DFT results

Al3As2Ga3PSb3 (space group P31m), (10-10) slab, 18.8 Å film by HSE06@PBE -> EA 3.8 eV
AlGaO3 (space group R-3), (0001) slab, 17.7 Å film by PBEsol -> EA 2.9 eV